Computed values

missing arsenic atom near the interface of In0.5Al0.5As coherently grown on In0.5Ga0.5As(001), at a depth of 5.1 Å in the In0.5Al0.5As from interface 1, with 2 Al + 2 In as nearest neighbors by DFT-HSE06 (remark: one site in one model; this method missed its lab check) -> 27Al isotropic hyperfine interaction at the main spin-bearing atom, charge state 0 462.9 MHz
V_O near the a-Al2O3/1L-MoS2 interface, at a depth of 2.6 Å in amorphous Al2O3 from interface 2, 3-fold coordinated by Al by HSE06+D3(BJ) (remark: one site in one model; this method missed its lab check) -> 27Al isotropic hyperfine interaction at the main spin-bearing atom, charge state +1 780.5 MHz